{"formula": "PbPt6Si2", "sg": "P-6", "case": "on the lattice of Pt6GeSi2", "xc": "GGA-PBEsol", "density of states within about 0.2 eV of the Fermi level [states/eV per atom]": 0.172}
{"formula": "CuAu-I ordered InGaAs2", "sg": "P-4m2", "case": "+0.5% biaxial strain in the (001) plane", "xc": "r2SCAN0", "calculated smallest direct gap [eV]": 1.565, "experiment": "unstrained Ga0.5In0.5As (alloy, F-43m): band gap 0.81 eV"}